ωB97M-V/SMD//B3LYP-D4 run on first transition state in the aqueous cleavage of the Si-O bond of Si(CH3)(OH)2-OSiH3 (a cluster model of a low-k organosilicate) by acid hydrolysis with H3O⁺, 2 further explicit waters, etchant at 1 mol/L, associative path; at this point: Si-O forms and H transfer finished: Si-O Wiberg bond order (bond to the leaving group) = 0.46, intrinsic atomic orbital (IAO) charge on the Si center = 1.80 e, partial charge on the leaving oxygen from intrinsic atomic orbital analysis = -0.84 e, Wiberg index of the developing Si···O bond = 0.23
PBEsol ΔSCF on r2SCAN+rVV10 geometries run on α-cristobalite SiO₂(101) surface with 4.9 single silanol groups per nm², C atom (in C3H9O4Si; bonded to 3 H and O) of the adsorbed product of the step O-SiHMe(OEt)* + O3 → O-SiH(OEt)(OOOMe)* (earlier: SiHMe(OEt)2 binds at O-H and loses OEt as EtOH), θ = 0.61 nm⁻² (remark: not checked against measurements; the product may have lower forms) finished: core-level C 1s binding-energy shift (relative to C bonded to 3 H and Si in gaseous SiHMe(OEt)2) = 1.73 eV
PBEsol on HSE06 geometries run on monoclinic HfO2 (P21/c), Si on Hf's site next to interstitial Li, charge 0, spin 1/2, about C1 symmetry (remark: this charge is never the stable one) finished: total spin population on the Hf atoms = 0.05 electrons, total spin population on the Li atoms = 0.11 electrons, total spin population on the O atoms = 0.34 electrons, total spin population on the Si atoms = 0.50 electrons
HSE06 ΔSCF on r2SCAN geometries run on a-Ga₂O₃, Ga atom (with a share of the trapped electrons; neighbours O at 1.82, 1.90 and 2.01 Å; nearest metal Ga at 2.48 Å; 1.53 Å from the defect) at an O vacancy with one H 2.6 Å away (charge -1; as H on metal; the missing O was bonded to 4 Ga; the metals nearest to the vacant site are Ga at 1.5 Å, Ga at 1.8 Å, Ga at 2.3 Å, Ga at 2.3 Å and Ga at 3.3 Å) (remark: not checked against measurements; a learned potential made the glass; metals trap two of the electrons; without the cell's charged background, about 0.2 eV higher per unit of positive charge) finished: EB(Ga 2p) − ⟨EB(Ga 2p, defect-free film)⟩ = -0.95 eV
HSE06 at r2SCAN's lattice run on ZB GaAs, silicon–zinc complex (Si_Ga–Zn_Ga), charge 0, Cs symmetry, local vibrational mode: the highest of 3 finished: harmonic wavenumber for a supercell of 64 lattice sites with single-k-point sampling = 397 cm^-1
r2SCAN ΔSCF on HSE06 geometries run on SiO2 on 4H-SiC(1-100), C atom (bonded to 1 C at 1.33 Å and 3 Si at 1.97 to 1.99 Å; bonded to the added C; 0.2 Å into the 4H-SiC from the interface) at interstitial C (charge 0; 1.0 Å into the amorphous SiO2 from the interface) in a stack (remark: atoms' shifts narrowly missed their lab check; one small model of the interface; includes a wider rearrangement of the stack; atoms move off their sites) finished: C 1s CLS vs. the mean BE inside defect-free 4H-SiC = 2.43 eV
HSE06 on r2SCAN geometries run on amorphous InGaZnO₄ quenched at 3 K/ps, O atom (bonded to 1 In, 1 Ga and 1 Zn; to 2 In, 1 Ga and 1 Zn without the defect; 2.83 Å from the defect) at an O vacancy (charge 0; the missing O was bonded to 1 In, 1 Ga and 1 Zn; nearest metals Zn at 1.5 Å, In at 1.6 Å, Ga at 2.6 Å, Ga at 3.3 Å and In at 3.7 Å) (remark: such values missed their lab check; a learned potential made the glass) finished: ¹⁷O C_Q = 4.73 MHz
harmonic transition-state theory on optB88-vdW//rev-vdW-DF2 run on elementary step SiF₂I* → SiFI* + F* at the Si/Ti-terminated (0001) surface of Ti₅Si₃ (remark: the same calculation in rev-vdW-DF2 missed its lab check on barriers; the program warned about an electronic state; the barrier may be too low, as DFT didn't follow the whole path) finished: log10 of the forward rate constant in s⁻¹ at 200 °C = 7.8, log10 of the forward rate constant in s⁻¹ at 300 °C = 8.7, log10 of the forward rate constant in s⁻¹ at 400 °C = 9.3, common logarithm of the rate constant of the back reaction in s⁻¹ per site, at 300 °C and unit coverages = -0.6
r2SCAN-D4//rev-vdW-DF2 run on the sublimation 1/2 Mn2(C9H20N3)2(hmds)2(s) → MnC15H38N4Si2(g) (C9H20N3 has SMILES CCN(CC)C(=[N-])N(CC)CC), molecular crystal, space group P-1, 2 formula units per primitive cell (remark: the same calculation in rev-vdW-DF2 missed its lab check on differences between like compounds; the crystal's bond lengths may be wrong, to judge by measurements) finished: ΔE_sub (static, no vibrations) = 210.7 kJ/mol, sublimation enthalpy at 298 K from the static energy with a −2RT correction = 205.7 kJ/mol
HISS run on 3C-GaP, phosphorus on the gallium site (P_Ga), net magnetization 0 μB (q = 0), 1 μB (q = -1) finished: configuration coordinate displacement ΔQ for the 0/-1 transition = 2.01 amu^½ Å, largest single-atom relaxation between charge states 0 and -1 = 0.20 angstrom
HISS run on near-interface Ge dangling bond with two Si and one Ge back-bonds at SiO₂ on strain-relaxed Si₀.₅Ge₀.₅(001), 0.5 Å into the Si0.5Ge0.5 from interface 2, total charge +1, reaction: Ge-H + H on an anion → bare Ge + H2 (remark: one path at one site in one model; the same calculation in HSE06 missed its lab check) finished: Ea,fwd = 0.52 eV, reverse barrier = 0.19 eV, energy change of the reaction (products minus reactants) = 0.33 eV
r2SCAN ΔSCF on r2SCAN+rVV10 geometries run on bare diamond(100), with symmetric dimers (2×1), O atom (in C2H3O2; bonded to C, and to C of the surface; one of 2 alike) of reacted acetic acid (split into C2H3O2 (on C) and H (on C)), θ = 0.99 nm⁻² (remark: other products may be lower) finished: O 1s binding energy (referenced to the vacuum level of the adsorbate-free surface, calibrated to one measured line) = 537.50 eV
ωB97M-V//r2SCAN+rVV10 run on SiH(NMe2)3 adsorbed on bare MgO(100), 0.71 intact molecules per nm² (remark: not checked against measurements) finished: adsorption energy, defined as E(adsorbate/surface) − E(surface) − E(free adsorbate) = -0.99 eV
HSE06//r2SCAN+rVV10 run on Cl-covered Si(111) at 2.6 Cl atoms/nm², starting from the clean (2×2) reconstruction with adatoms and rest atoms, reaction 1/2 Cl2(g) → Cl(surface), 1.53 nm² slab cell (remark: r2SCAN+rVV10 missed its lab check on metals; a rebuilt layer, which a real surface needn't reach) finished: integral reaction energy at this coverage, averaged from zero coverage = -2.78 eV, mean energy change of the reaction on going from 1.3 nm⁻² to this coverage = -2.93 eV
RPBE at r2SCAN's lattice run on HfSiO₄ (I4₁/amd), lanthanum–nitrogen complex (La_Hf–N_O), charge 0, Cs symmetry, local vibrational mode: the only one, mainly a stretch of Si-N, in a phonon gap (remark: its lab check passed, but had no case like this) finished: harmonic vibrational frequency = 860 cm^-1
G0W0@ωB97X-D3(BJ)//ωB97X-D3(BJ) run on gaseous SbH2(tBu), name: (tert-butyl)dihydridoantimony (remark: not checked against measurements) finished: binding energy of the occupied level numbered 2 from the HOMO, degenerate sets counted once = 10.3 eV, binding energy of the occupied level numbered 3 from the HOMO, degenerate sets counted once = 11.7 eV, binding energy of the occupied level numbered 4 from the HOMO, degenerate sets counted once = 12.0 eV, binding energy of the occupied level numbered 5 from the HOMO, degenerate sets counted once = 13.3 eV, binding energy of the occupied level numbered 6 from the HOMO, degenerate sets counted once = 13.9 eV, binding energy of the occupied level numbered 7 from the HOMO, degenerate sets counted once = 15.2 eV
ωB97X-D3(BJ) run on bimolecular oxidative-addition reaction between RuCl₂(CO)₂(g) and CH₃CH₂I(g) producing Ru(C₂H₅)Cl₂I(CO)₂(g) (remark: a species has a lower, rearranged form) finished: entropy of reaction at 298 K and 1 bar = -191.1 J/(mol K), zero-point energy difference (products minus reactants) = 3.1 kJ/mol
r2SCAN with HSE06 band edges run on Ga₇AlAs₈ (gallium aluminum arsenide) (F4̄3m), phosphorus at the aluminum position (P_Al), ordered alloy, chemical potentials referenced to the elemental phases (remark: not checked against measurements) finished: energy of defect formation with the Fermi level at the gap centre = 3.05 eV, thermodynamically stable charge state at EF = E_VBM + Eg/2 = 1 e
r2SCAN+rVV10 run on pristine In₀.₅Ga₀.₅As (110) facet, surface In atom (bonded to 2 As, and to F and Cl of the adsorbate; 0.7 Å below the adsorbate-free surface's top heavy atom) beside reacted ClF3 (split into Cl (on As and In), F (on Ga), F (on In) and F (on Ga and In)), θ = 0.69 nm⁻² (remark: the alloy is an ordered stand-in; other products may be lower) finished: minimum bond distance r_min(In–As) = 2.55 angstrom, longest In–As bond length = 2.57 angstrom, substrate–adsorbate bond distance d(In–F) = 2.09 angstrom, substrate–adsorbate bond distance d(In–Cl) = 2.71 angstrom
r2SCAN run on amorphous Ga-Zn oxide (Ga:Zn = 1:2), O atom (bonded to 1 Ga and 3 Zn; 2.89 Å from the defect) at an O vacancy holding two H (charge +2; as one H on metal and a hydroxyl; the missing O was bonded to 1 Ga and 3 Zn; nearest metals Ga at 1.7 Å, Zn at 2.1 Å, Zn at 2.3 Å, Zn at 2.9 Å and Ga at 3.4 Å) (remark: such values missed their lab check; a learned potential made the glass) finished: ¹⁷O C_Q = -2.76 MHz, EFG tensor asymmetry = 0.42
G0W0@ωB97X-D3(BJ)//ωB97X-D3(BJ) run on gaseous BMe(NMe2)2, name: bis(dimethylamino)(methyl)borane finished: binding energy of the occupied level numbered 7 from the HOMO, degenerate sets counted once = 13.7 eV, binding energy of the occupied level numbered 8 from the HOMO, degenerate sets counted once = 13.9 eV, binding energy of the occupied level numbered 9 from the HOMO, degenerate sets counted once = 13.9 eV, binding energy of the occupied level numbered 10 from the HOMO, degenerate sets counted once = 14.7 eV, binding energy of the occupied level numbered 11 from the HOMO, degenerate sets counted once = 15.4 eV, binding energy of the occupied level numbered 12 from the HOMO, degenerate sets counted once = 15.6 eV
HSE06 on r2SCAN geometries run on rearranged form of fluorinated wurtzite ZnO(10-10), with F, recoil ejection of F from the surface, recoil of the topmost F atom (2 F-Zn bonds to the surface) at 25° to the outward normal, random open azimuth, 1.34 nm² supercell at 0 K (remark: not checked against measurements) finished: energy to remove a neutral F atom to infinity without relaxation = 5.47 eV
r2SCAN run on AlN(0001), with three F for every four top Al atoms, recoil ejection of AlF2 from the surface, kick along the outward normal to the group AlF2 as a whole with ligands that it shared with its neighbours, which has 3 Al-N and 2 F-Al bonds to the surface and whose Al lies 1.69 Å below the highest atom, 1.00 nm² cell at 0 K (remark: not checked against measurements) finished: single-point removal energy of neutral AlF₂ with no geometry optimization = 13.87 eV
RPBE ΔSCF on r2SCAN+rVV10 geometries run on bare (110)-oriented molybdenum surface, C atom (bonded to O and Co, and to 3 Mo of the surface; one of 4 alike) of intact adsorbed dicobalt hexacarbonyl tert-butylacetylene, θ = 0.65 nm⁻² (remark: not checked against measurements; partly dissociated, with a bond stretched by over 18%) finished: core-level C 1s binding-energy shift (relative to C bonded to O and Co in gaseous CCTBA, a mean over 6 such atoms, after adding the adsorbate-free surface's work function) = -3.79 eV
LAK on r2SCAN geometries run on In-Ga-Zn oxide (amorphous, 2:1:2 metal atomic ratio), O atom (bonded to 3 In and 1 Ga; 2.37 Å from the defect) at an O vacancy holding one H (charge -1; as H on metal; the missing O was bonded to 2 In and 1 Ga; nearest metals Ga at 1.6 Å, In at 1.6 Å, In at 2.8 Å, Ga at 3.2 Å and Zn at 3.5 Å) (remark: such values missed their lab check; a learned potential made the glass; it may ionize in a larger cell; metals trap two of the electrons, and in HSE06 such forms are almost never as stable as charge +1) finished: ¹⁷O C_Q = -1.10 MHz
RPBE//rev-vdW-DF2 run on MoCl5 adsorbed on Si-terminated tetragonal MoSi2(112) precovered with 4.8 Cl per nm², 1.24 nm² cell (remark: the same calculation in rev-vdW-DF2 missed its lab check on clean surfaces; the surface itself rearranges; the layer rearranges into a higher form than its reference, and a lower one may exist; it may split as it lands; an adsorbed state may be short-lived) finished: change in adsorption energy relative to the clean surface (positive = weaker binding) = 3.53 eV
r2SCAN ΔSCF on r2SCAN+rVV10 geometries run on hydroxylated (1̄11) face of monoclinic-phase ZrO₂ bearing 4.5 bridging OH groups per square nanometer, surface Zr atom (bonded to 6 O, and to C of the adsorbate; 1.2 Å below the adsorbate-free surface's top heavy atom) beside intact adsorbed 1,3-dimethylimidazol-2-ylidene, θ = 0.75 nm⁻² (remark: its lab check passed, but had no case like this; its calibration, in a metal, may not carry over; a bond of the surface opens; less sure for a transition metal in a compound) finished: Zr 3d5/2 binding energy (referenced to the vacuum level of the adsorbate-free surface, calibrated to one measured line) = 186.22 eV
r2SCAN run on a Si dangling bond (backed by three N) with added O near the interface of Si3N4 on the polar faces of GaN, 1.0 Å into the amorphous Si3N4 from interface 2, the N face, (000-1), of GaN against Si3N4 (remark: one site in one model; shallow levels aren't counted; a lower structure may be missing; the passivant also bonds to other atoms; its rebonding leaves an atom further out short of a bond) finished: most stable defect charge state with the Fermi energy at the valence-band maximum of GaN = 1 e, stable charge state at the CBM of GaN = -1 e
HSE06 run on 4H-SiC (P6₃mc), beryllium–sulfur complex (Be_Si–S_C), 4H polytype, charge +1, spin 1/2, on the hexagonal site of Si and the quasi-cubic site of C, about C1 symmetry, nucleus: Be with 2 C at 1.77 Å and 1 S at 2.09 Å, part of the defect, 2.08 Å from the atom with the most spin finished: p-orbital spin population in the atom's PAW sphere = 0.033 electrons
LAK on r2SCAN geometries run on amorphous In-Ga-O with In:Ga = 1:2, Ga atom (bonded to 4 O; 3.55 Å from the defect) at interstitial H (charge +1; as a hydroxyl; nearest metals Ga at 2.4 Å, Ga at 2.4 Å, Ga at 3.0 Å, Ga at 3.1 Å and In at 3.4 Å) (remark: such values missed their lab check; a learned potential made the glass) finished: ⁷¹Ga C_Q = -14.8 MHz
r2SCAN run on amorphous In-Zn-O with In:Zn = 1:3, O atom (bonded to 1 In and 3 Zn; 3.92 Å from the defect) at an O vacancy holding one H (charge -1; as H on metal; the missing O was bonded to 1 In and 3 Zn; nearest metals Zn at 1.3 Å, In at 2.0 Å, Zn at 2.1 Å, Zn at 2.3 Å and Zn at 3.1 Å) (remark: not checked against measurements; a learned potential made the glass; it may ionize in a larger cell; metals trap two of the electrons, and in HSE06 such forms are almost never as stable as charge +1; without the cell's charged background, about 0.2 eV higher per unit of positive charge; with the core hole its sign may differ) finished: O 1s XPS binding energy shift (initial-state approximation) referenced to the mean of all O sites in the defect-free film = -0.11 eV, O 1s binding energy shift in the initial-state approximation, relative to the same atom without the defect = 0.04 eV
HSE06 on r2SCAN geometries run on amorphous In-Zn-O with In:Zn = 1:2, In atom (bonded to 6 O and 1 H; to 6 O without the defect; 2.19 Å from the defect) at interstitial H (charge -1; as H on metal; nearest metals Zn at 1.6 Å, In at 2.2 Å, Zn at 2.4 Å, In at 3.1 Å and Zn at 3.1 Å) (remark: such values missed their lab check, which had only other elements; a learned potential made the glass; usually not the lowest form at this charge) finished: ¹¹⁵In quadrupolar coupling constant C_Q = -126 MHz